1. Ir3NiSc4 (I4/mmm), Co_Ir center (site 1 of 2), 1/12 substitution: PBEsol substitution energy 1.39 eV